Simulation summary

At the Boltzmann equation in PET-MAD, on a structure that the potential relaxed and DFT didn't level, hexagonal Cs2LiBi in P6_3/mmc (temperature: 300) shows a κ_C/(κ_P + κ_C) at 300 K (phonon BTE, ML potential) of 9.99 %, a 4ph share of the total scattering rate of heat-carrying phonons at 300 K (phonon BTE with an ML potential) of 17.1 %, a cutoff MFP giving half of the total lattice thermal conductivity at 300 K by the BTE with a machine-learned force field of 6.0 nm, a lattice contribution to the a-axis thermal conductivity at 300 K (MLFF + BTE) of 0.57 W/(m K), a b-axis lattice thermal conductivity at 300 K (machine-learned interatomic potential, phonon BTE) of 0.57 W/(m K) and a lattice contribution to the c-axis thermal conductivity at 300 K from Boltzmann transport theory with a machine learning potential (MLP) of 0.66 W/(m K).